First-principles data

OFR2 run on AgPdY2 (space group P4/mmm, tetragonal) (remark: doubtful) finished: N(E) within ~0.2 eV of EF = 0.674 states/eV per atom
HISS run on MoZrN (space group P31m, trigonal) finished: N(E) within ~0.2 eV of EF = 0.267 states/eV per atom